First-principles data

| Crystal | Space group | System | Functional | Remark | Result | expt. |
|---|---|---|---|---|---|---|
| Pb3SnS4 | Cmmm, No. 65 | - | LDA | - | shear modulus (Hill average) 36.58 GPa; Young's modulus (Hill average) 92.48 GPa; Poisson's ratio (Hill average) 0.264; longitudinal speed of sound in a polycrystal 3.905 km/s; transverse speed of sound in a polycrystal 2.211 km/s; elastic Debye temperature 253.4 K | - |
| WMoS3Se | P3m1 | - | GFN1-xTB (tight binding) | - | volume 17.7 Å³ per atom | - |
| WPt6Al6 | Cm, No. 8 | -2% biaxial strain in the (001) plane | PBEsol | - | longest distance from W to its first shell of neighbours 3.222 Å; strain normal to the (001) plane 2.216 % | - |
| ZrTiSi2 | Pmn21 | +1.5% uniaxial strain along [100] | PBE | - | volume 16.5 Å³ per atom | - |
| MgCd2Te3 | P3m1, No. 156 | - | PBE | doubtful | static dielectric constant 10.6 | - |
| ordered Hf0.5Ti0.5N | R3m, No. 160 | - | PBEsol | - | resistivity times mean free path, ρλ (in the basal plane) 12.98 10⁻¹⁶ Ω m²; resistivity times mean free path, ρλ (along c) 12.57 10⁻¹⁶ Ω m² | - |
| Ba2LaAg3O6 | P4/mmm, No. 123 | +1.5% biaxial strain in the (110) plane | PBEsol | - | lattice constant a 4.099 Å; lattice constant c 12.53 Å; density 6.573 g/cm³; mean distance to the nearest neighbour 2.230 Å; shortest distance from Ba to its first shell of neighbours 2.903 Å; longest distance from Ba to its first shell of neighbours 3.022 Å | - |
| Ti4CN3 | R-3m, No. 166 | -3% biaxial strain in the (0001) plane | CHGNet 0.3.0 (machine-learned potential) | - | volume 9.5 Å³ per atom | - |
| cubic scandium(III) nitride | - | on the lattice of HfN | LAK | - | theoretical band gap 0.60 eV | unstrained ScN (Fm-3m): band gap = 0.9 eV |
| ordered Mg0.5Zn0.5GeO3 | R3, No. 146 | - | rigid-ion Morse (force field) | without LO-TO splitting | highest zone-center phonon frequency 865 cm⁻¹ | - |
| ordered Ba0.5Sr0.5HfO3 | P4/mmm, No. 123 | +2% uniaxial strain along [010], other dimensions held | HSE06 | - | theoretical smallest direct gap 5.348 eV | - |
| MnCoNi2 | F-43m, No. 216 | - | LDA | - | net magnetic moment 1.40 μB per atom | - |